Be2Cd2S3Se (R3m), [1-100] axis strained uniaxially by -0.5% | SOGGA11 | volume 20.8 Å³/atom